* white tin (Sn), (110) biaxial strain, ε = +0.5%: PBEsol electronic DOS in a window of about ±0.2 eV centered on the Fermi energy 0.476 states/eV per atom, average v_F 12.75 10⁵ m/s, total energy per atom referenced to zero strain 0.427 meV per atom, average of the two in-plane principal stresses (tension taken as positive) 0.504 GPa